Y<sub>6</sub>C<sub>2</sub>I<sub>7</sub> [No. 12] was studied in r²SCAN+rVV10, where its computed energy gap equals 0.00 eV. Within r²SCAN, Au<sub>3</sub>InGaSn [No. 11] is found to have an average volume per atom of 20.4 Å^3/atom.